First-principles data

HSEsol predicts that Cs₂LuScTe₄ in R-3m, No. 166 has a calculated band gap of 1.62 eV.

DFT (PBEsol) gives ZrFeCo4 in F-43m (-1.2% biaxial strain in the (001) plane) a density of 8.785 g/cm³, a mean distance to the nearest neighbour of 2.441 Å, a shortest distance from Co to its first shell of neighbours of 2.299 Å, a longest distance from Co to its first shell of neighbours of 2.357 Å and a strain normal to the (001) plane of 1.264 %.

DFT (PBEsol) predicts that RuPdSb in F-43m, No. 216 has a lowest optical phonon at the zone centre (negative if imaginary) of 186.8 cm⁻¹.

HSE06@PBE predicts that KAsF₄ in Pmn2₁, No. 31 has a calculated smallest direct gap of 6.720 eV.